{"compound": "ilmenite-type zinc metasilicate", "method": "evGW@r2SCAN", "computed band gap [eV]": 7.39}